First-principles data

DD-PBE0 on HSE06 geometries run on sinoite (Si2N2O), Ni_Si center, q = 0, S = 2, approximate C1 symmetry finished: net spin on all the N atoms = 1.58 electrons, net spin on all the Ni atoms = 2.09 electrons, net spin on all the O atoms = 0.26 electrons, net spin on all the Si atoms = 0.06 electrons